At the r2SCAN meta-GGA level, Sc2TiNbGe2 (P-4m2, #115) shows a density of states within about 0.2 eV of the Fermi level of 0.738 states/eV per atom.
According to WC, NbW2Mo2C5 (P3m1, #156) has a density of states within about 0.2 eV of the Fermi level of 0.293 states/eV per atom.
According to N12, Zr2Cu3Si (R-3m, #166) (fixed Zr2Rh3Si cell) (remark: doubtful: a missing or small moment may come from starting with too little spin, or none) has a density of states within about 0.2 eV of the Fermi level of 1.405 states/eV per atom and a largest spin moment on one atom of 0.000 μB.
According to r2SCAN+rVV10, V2In (I4/mmm, #139) (uniaxially strained by +3% along [001], zero transverse strain) has a density of states within about 0.2 eV of the Fermi level of 0.636 states/eV per atom, a mean Fermi velocity of 3.851 10⁵ m/s, a Drude plasma energy (mean over directions) of 4.174 eV, a Drude plasma energy (in the basal plane) of 4.909 eV, a Drude plasma energy (along c) of 2.019 eV and a resistivity times mean free path, ρλ (mean over directions) of 12.48 10⁻¹⁶ Ω m².
According to DFT (PBEsol), Zn3In2Te2 (R-3m, #166) (fixed Ni3In2Te2 cell) (remark: doubtful) has a density of states within about 0.2 eV of the Fermi level of 0.355 states/eV per atom.
According to HSE06 hybrid DFT, CaCu (Cmcm, #63) has a density of states within about 0.2 eV of the Fermi level of 0.455 states/eV per atom and a mean Fermi velocity of 6.144 10⁵ m/s.
According to DFT (PBEsol), TiGe (Immm, #71) has a density of states within about 0.2 eV of the Fermi level of 0.795 states/eV per atom.
According to SOGGA, NbReSSe3 (P3m1, #156) has a density of states within about 0.2 eV of the Fermi level of 0.736 states/eV per atom, a spin polarisation near the Fermi level of 3.04 % and a largest spin moment on one atom of 0.126 μB.